| Compound | Symmetry | Theory | Remark | Result |
|---|---|---|---|---|
| Zn2YLaAs2O2 | #99 | r2SCAN + spin-orbit coupling | The undoped crystal's own electrons and holes change the coefficient by 10 μV/K or more up to 10¹⁸ per cm³ at 900 K, and the second set's often at heavier doping and lower temperature too. Those values hang on the gap, and on giving electrons and holes the same relaxation time. r2SCAN usually makes a gap too narrow. HSE06 gives these bands a gap of 1.48 eV | intrinsic thermopower at 600 K with a scattering rate proportional to the density of states -730 μV/K; intrinsic thermopower at 900 K with a scattering rate proportional to the density of states -509 μV/K |
| KF·2H2O | #26 | r2SCAN and r2SCAN+rVV10 | signs depend on the cell's orientation | electro-optic tensor element r23 0.70 pm/V; electro-optic tensor element r42 0.48 pm/V; electro-optic tensor element r33 -0.42 pm/V; electro-optic tensor element r51 -0.27 pm/V; electro-optic tensor element r13 -0.18 pm/V |
| L12 Pt3Y | - | PBEsol + spin-orbit coupling | - | intraband plasma frequency Ω_p 4.5 eV; rms Fermi velocity 0.40 ×10⁶ m/s; total density of states at E_F (spin up + spin down) 0.82 per eV per atom; electron–phonon mass-enhancement parameter λ 0.28; λ_tr 0.30; median phonon energy weighted by α_tr²F(ω)/ω 13 meV |
| Cu2Mg2Sr3Sb4 | #164 | HSE06 + spin-orbit coupling | - | intrinsic thermopower at 300 K with a scattering rate proportional to the density of states 953 μV/K; intrinsic thermopower at 600 K with a scattering rate proportional to the density of states 494 μV/K; intrinsic thermopower at 900 K with a scattering rate proportional to the density of states 336 μV/K |